First-principles data

Cu3GaO3 (copper gallium oxide) (No. 1) by r2SCAN meta-GGA -> largest site-resolved magnetic moment 0.60 Bohr magnetons, saturation magnetic polarisation J_s 0.04 T, magnitude of the spin polarization at the Fermi level 18 %, energy change from FM to the most stable non-FM ordering -27 meV per magnetic atom
β-AgAlO2 by r2SCAN meta-GGA -> volumetric mass density 5.44 g cm⁻³, signed distance to the hull of all other phases (positive above) 83 meV per atom, crystal binding energy relative to isolated atoms 5.13 eV/atom
V3NiSb5 (C2/m) by r²SCAN+rVV10 -> largest site-resolved magnetic moment 1.87 Bohr magnetons, saturation magnetic polarisation J_s 0.00 T, magnitude of the spin polarization at the Fermi level 0.00 %
SrCaMoTe4 (strontium calcium molybdenum telluride) (No. 10) by r2SCAN meta-GGA -> net magnetization 0.00 μ_B/atom
Fe2 Mn1 Ni6 O16 Si3 (No. 160) by r2SCAN meta-GGA (remark: the magnetic order is undecided) -> largest site-resolved magnetic moment 4.15 Bohr magnetons, saturation magnetic polarisation J_s 0.73 T, energy change from FM to the most stable non-FM ordering -101 meV per magnetic atom
VNi3P3 (vanadium nickel phosphide) (No. 62) by r²SCAN+rVV10 -> cell volume per atom 12.0 Å^3/atom
O5 P1 V1 (No. 11), start: r²SCAN by GW (G0W0 from r²SCAN) -> computed band gap E_g 3.00 eV
Co1 Fe3 In3 O12 Sn1 (No. 146) by r²SCAN+U -> cell volume per atom 11.4 Å^3/atom